Computed values

Ir2MgTa (P4/mmm), (110) face, 6.3 Å film by vdW-DF3-opt1 -> N(E) within ~0.2 eV of EF 0.848 states/eV per atom